DFT results

With r²SCAN+rVV10, we obtain for a neutral magnesium vacancy (V_Mg) in cubic MgCd3Te4 (P-43m) (under magnesium-rich conditions) a unrelaxed formation energy of 4.28 eV. With r2SCAN, we obtain for a neutral silver vacancy (V_Ag) in cubic AgCo2S4 (Fd-3m) (under silver-rich conditions) a unrelaxed formation energy of 1.27 eV and a change of net moment of 0.0 μB. With r2SCAN, we obtain for a neutral iron vacancy (V_Fe) in orthorhombic Fe4GaAl3 (Pmmm) (Wyckoff 1a, (x, y, z) = (0, 0, 0), Fe-rich chemical potentials) a unrelaxed formation energy of 1.15 eV and a change of net moment of 2.7 μB. Calculations on a neutral oxygen vacancy (V_O) in yavapaiite-type BaGe(PO4)2 (4i site at (0.23, 0, 0.55), O-rich conditions) with r2SCAN yield a unrelaxed formation energy of 5.03 eV and a change of net moment of 0.0 μB. With r2SCAN, we obtain for a neutral iron vacancy (V_Fe) in hexagonal NbFe6Ge6 (P6/mmm) (under iron-rich conditions) a unrelaxed formation energy of 0.74 eV and a change of net moment of 4.4 μB. With r2SCAN, we obtain for a neutral Os vacancy in NdOs4Sb12 (Im-3) (Os-rich) a unrelaxed formation energy of 1.45 eV and a change of net moment without 4f moments of 0.0 μB. With r²SCAN+rVV10, we obtain for a neutral Sr vacancy in Sr5Sn2As6 (Pbam) (site 2a at 0 0 0, Sr-rich) a unrelaxed formation energy of 4.95 eV and a change of net moment of 0.0 μB. Calculations on a neutral oxygen vacancy (V_O) in monoclinic LiSr3IrO6 (C2/c) (8f position, fractional coordinates 0.13, 0.41, 0.91, oxygen-rich environment) with r2SCAN yield a unrelaxed formation energy of 4.51 eV and a change of net moment of 0.0 μB. With r²SCAN+rVV10, we obtain for a neutral zinc vacancy (V_Zn) in tetragonal CdZnTe2 (P-4m2) (under zinc-rich conditions) a unrelaxed formation energy of 2.83 eV and a change of net moment of 0.0 μB. Calculations on a neutral lanthanum vacancy (V_La) in monoclinic La3CuO6 (P2/m) (Wyck. 2n, frac. coords [0.39, 0.5, 0.72], μ at the La-rich limit) with r2SCAN yield a unrelaxed formation energy of 13.90 eV and a change of net moment of 1 μB. With r²SCAN+U, we obtain for a neutral P vacancy in MnPO4 (Pnma) (P-rich) a unrelaxed formation energy of 15.33 eV and a change of net moment of 1 μB. With r2SCAN, we obtain for a neutral N vacancy in HfTi3N4 (Pm-3m) (site 1b at 0.5 0.5 0.5, N-rich) a unrelaxed formation energy of 3.10 eV and a change of net moment of 0.0 μB. With r2SCAN, we obtain for a neutral calcium vacancy (V_Ca) in calcio-olivine (Ca2SiO4) (Wyckoff 4a, (x, y, z) = (0, 0, 0), Ca-rich chemical potentials) a unrelaxed formation energy of 10.67 eV and a change of net moment of 2 μB. With r2SCAN, we obtain for a neutral platinum vacancy (V_Pt) in B20 PtAl (under platinum-rich conditions) a unrelaxed formation energy of 2.40 eV and a change of net moment of 0.0 μB. Calculations on a neutral strontium vacancy (V_Sr) in hexagonal SrP (P-62m) (strontium-rich environment, lattice site 3f at (x, y, z) = (0.3, 0, 0)) with r²SCAN+rVV10 yield a unrelaxed formation energy of 4.72 eV. Calculations on a neutral silicon vacancy (V_Si) in B20 MnSi (P213) (under silicon-rich conditions) with r2SCAN yield a unrelaxed formation energy of 2.22 eV and a change of net moment of 3.6 μB. With r2SCAN, we obtain for a neutral titanium vacancy (V_Ti) in tetragonal Ti2Cu3 (P4/nmm) (Wyckoff 2c, x = 0.25, y = 0.25, z = 0.65, titanium-rich) a unrelaxed formation energy of 2.52 eV and a change of net moment of 1.4 μB. Calculations on a neutral indium vacancy (V_In) in rhombohedral In3Te4 (R-3m) (Wyckoff 3a, (x, y, z) = (0, 0, 0), In-rich chemical potentials) with r²SCAN+rVV10 yield a unrelaxed formation energy of 1.34 eV. Calculations on a neutral silicon vacancy (Vac_Si) in monoclinic VSiP (C2/m) (under silicon-rich conditions) with r2SCAN yield a unrelaxed formation energy of 1.27 eV and a change of net moment of 0.0 μB. With r2SCAN, we obtain for a neutral gallium vacancy (V_Ga) in ZB GaAs (under gallium-rich conditions) a unrelaxed formation energy of 3.98 eV. Calculations on a neutral aluminum vacancy (V_Al) in luzonite Ga3AlAs4 (under aluminum-rich conditions) with r2SCAN yield a unrelaxed formation energy of 4.53 eV and a change of net moment of 1 μB. Calculations on a neutral aluminum vacancy (V_Al) in hexagonal Co2Al5 (P63/mmc) (12k position, fractional coordinates 0.19, 0.39, 0.06, Al-rich chemical potentials) with r2SCAN (remark: ends as Co on Al's site beside a vacancy of Co) yield a unrelaxed formation energy of 2.75 eV. With r2SCAN, we obtain for a neutral silicon vacancy (V_Si) in epsilon-FeSi (P213) (under silicon-rich conditions) a unrelaxed formation energy of 2.46 eV and a change of net moment of 2.2 μB. Calculations on a neutral Zr vacancy in Zr5AgPb3 (P63/mcm) (site 6g at 0.28 0 0.25, Zr-rich) with r2SCAN yield a unrelaxed formation energy of 1.95 eV and a change of net moment of 0.2 μB.